Computed values

We ran SevenNet-0 (machine-learned potential) on Cd2HfPbO6 (I4/m, no. 87) and found that its energy of formation is -1.63 eV per atom.
We ran PET-OMAD-S+D3(BJ) (machine-learned potential) on Mo2SSe3 (P-3m1) (P-3m1 order with 5% unlike pairs) and found that its energy of formation is -0.79 eV per atom.
When ordered Sn0.5Si2.5Ge2C (Cm, no. 8) is calculated with PBEsol (remark: doubtful: it includes the strain energy of another functional's geometry), the energy of formation is 0.23 eV per atom.
When ordered ZnS0.75Te0.25 (Cm, no. 8) (-1% (001) biaxial strain) is calculated with r²SCAN, the volume is 21.4 Å³ per atom.
When a 2D sheet of BiSbSeTe2 is calculated with PBEsol (remark: doubtful), the ionization potential is 5.13 eV.
When PtCo3SiS2 (R-3m, no. 166) (pressurized to 15 GPa) is calculated with RPBE, the net moment is 0.22 μB per atom.
We ran PBEsol on Ga2AlP3 (Cmc21, no. 36) (+0.8% (100) biaxial strain) (remark: doubtful: the k-points may have missed a band edge, or a crossing of bands) and found that its mean electron mass is 0.34 electron masses.
We ran MACE-MPA-0 (machine-learned potential) on PdRuGe (P63/mmc) and found that its volume is 14.3 Å³ per atom.